DFT results

tetragonal BaCu₂Sb₂ [I4/mmm] | r2SCAN+rVV10 | ρ: 7.09 g/cm^3 | cohesive energy (E_coh): 3.74 eV atom⁻¹ | density of states at the Fermi energy: 0.355 per eV per atom
InCrO3 [Pnma] | r2SCAN+rVV10 | ρ: 6.86 g/cm^3 | formation energy ΔEcp relative to the most competing phases: 32 meV atom⁻¹ | cohesive energy (E_coh): 5.16 eV atom⁻¹
tetragonal IrIn₄I [P4/nbm], nonmagnetic calculation | r2SCAN | ρ: 7.73 g/cm^3 | cohesive energy (E_coh): 3.14 eV atom⁻¹ | density of states at the Fermi energy: 0.383 per eV per atom
monoclinic RhPdBi₄ [Cm] | r2SCAN | ρ: 11.31 g/cm^3 | formation energy ΔEcp relative to the most competing phases: 45 meV atom⁻¹ | cohesive energy (E_coh): 3.28 eV atom⁻¹ | density of states at the Fermi energy: 0.50 per eV per atom